- amorphous InGaZnO4, O atom (bonded to 1 Ga and 2 Zn; 3.63 Å from the defect) at interstitial H (charge +1; as a hydroxyl; nearest metals Zn at 2.4 Å, Zn at 2.5 Å, Zn at 2.6 Å, In at 2.7 Å and Zn at 2.9 Å): r2SCAN (remark: not checked against measurements; a learned potential made the glass; includes a lasting rearrangement of the glass; without the cell's charged background, about 0.2 eV higher per unit of positive charge; with the core hole its sign may differ) O 1s binding energy shift in the initial-state approximation, relative to the O mean in the pristine film -0.53 eV, defect-induced initial-state shift in the O 1s binding energy of the same atom -0.04 eV